DFT results

wurtzite AlN, Li–Ge defect pair (LiAl–GeAl), charge +1, spin 1, about C1 symmetry, nucleus: Al with 4 N at 1.87 to 1.90 Å, 4.62 Å from the atom with the most spin
functional: DD-PBE0 on HSE06 geometries
remark: the ground state is unsure
e²qQ/h of ²⁷Al: 5.10 MHz
atomic spin population (Voronoi partitioning): -0.004 electrons

alpha-Al₂O₃, Hf–Ca defect pair (HfAl–CaAl), charge -1, spin 1/2, about C3 symmetry, nucleus: Al with 6 O at 1.81 to 2.01 Å, 2.9 Å from the atom with the most spin, mean of 3 alike
functional: DD-PBE0 on HSE06 geometries
e²qQ/h of ²⁷Al: 4.69 MHz
atomic spin population (Voronoi partitioning): 0.003 electrons